α-Al₂O₃ in R3̄c, Y_Al–Mg_Al center, charge 0, spin 1/2, about C1 symmetry, nucleus: Al with 6 O at 1.85 to 1.96 Å, 1.96 Å from the atom with the most spin; PBEsol on HSE06 geometries; quadrupole coupling constant C_Q(²⁷Al) 4.04 MHz; net spin within the atom's Voronoi cell 0.001 electrons
w-AlN, Va_N–Ge_Al center, charge +1, spin 1/2, about Cs symmetry, nucleus: Al with 3 N at 1.86 to 1.89 Å, 3.11 Å from the atom with the most spin, mean of 2 alike; DD-PBE0 on HSE06 geometries; quadrupole coupling constant C_Q(²⁷Al) 13.5 MHz; net spin within the atom's Voronoi cell 0.142 electrons